1. TaW2B (Cmcm), (101) surface: DFT-PBEsol surface energy 3.6 J/m2
2. Li12MgZn12In4Ge16 (I-43m, cubic), (110) surface: DFT-PBEsol surface energy 0.6 J/m2
3. Tl4PdI6 (P4/mnc, tetragonal), (102) surface: r²SCAN+rVV10 (remark: perhaps lowered by a distortion) surface energy 0.3 J/m2
4. ZnAl2SnSb4 (I-42m, tetragonal), (001) surface: DFT-r2SCAN surface energy 0.7 J/m2
5. NiPtS2 (Pmna, orthorhombic), (111) surface, no spin: DFT-r2SCAN surface energy 0.8 J/m2
6. CuPtO2 (Pmna), (110) surface: r²SCAN+rVV10 surface energy 1.8 J/m2
7. Y5In2O2 (Imma, orthorhombic), (011) surface: DFT-r2SCAN surface energy 0.9 J/m2
8. MgIn (P4/mmm, tetragonal), (101) surface: DFT-r2SCAN surface energy 0.5 J/m2
9. HgS (Pnma), (100) surface: r²SCAN+D4 surface energy 0.2 J/m2
10. MgPo (R-3m), (01-15) surface: r²SCAN+rVV10 (remark: perhaps lowered by a distortion) surface energy 0.6 J/m2
11. CsSnBi (Cmc21, orthorhombic), (001) surface: DFT-r2SCAN surface energy 0.1 J/m2
12. CClF3 (R3m), (02-21) surface: r²SCAN+rVV10 surface energy 0.1 J/m2
13. GaSbS4 (I-4, tetragonal), (211) surface: r²SCAN+rVV10 surface energy 0.4 J/m2
14. HfNbC2 (R-3m, rhombohedral), (10-14) surface: DFT-r2SCAN surface energy 1.7 J/m2
15. LiAuZn2 (Fm-3m, cubic), (210) surface: DFT-r2SCAN (remark: perhaps lowered by a distortion) surface energy 1.1 J/m2
16. Co2InP (Pmmn, orthorhombic), (001) surface, no spin: DFT-r2SCAN surface energy 1.2 J/m2
17. Cs4Rb2Ti2O7 (P21/c, monoclinic), (011) surface: DFT-r2SCAN surface energy 0.4 J/m2
18. Na2InAlSn4 (P21), (101) surface: r²SCAN+rVV10 surface energy 0.6 J/m2
19. Bi3Fe2GaO9 (Cc), (100) surface: r²SCAN+U surface energy 0.7 J/m2
20. MnCo2Ga4 (P4/mmm, tetragonal), (102) surface: DFT-r2SCAN surface energy 1.6 J/m2
21. LaY2Si6N11 (P4bm, tetragonal), (001) surface: DFT-r2SCAN (remark: may be polar) surface energy 2.2 J/m2
22. GdMnCu4 (F-43m, cubic), (111) surface: DFT-r2SCAN surface energy 1.4 J/m2
23. RhTiSbO6 (P42nm), (210) surface: DFT-r2SCAN (remark: may be polar) surface energy 1.5 J/m2
24. Zn4B6O12Se (I-43m, cubic), (110) surface: DFT-r2SCAN surface energy 1.1 J/m2